Computed values

nickel at the (10-13)[1-210] symmetric tilt grain boundary in hcp ruthenium, 1 solute atom per 0.67 nm² by RPBE (remark: the same calculation in r2SCAN missed its lab check) → segregation energy from a substitutional site in bulk Ru (negative if bound) (most stable site) -0.41 eV